Computed values

PBEsol run on Ag2Al2SeS3 [C2, monoclinic], +3% biaxial strain in the (001) plane, other dimensions held finished: hole conductivity effective mass (directional harmonic mean) = 0.537 m0, strain energy per atom = 17.14 meV/atom, average in-plane stress (σxx + σyy)/2 (tensile > 0) = 4.079 GPa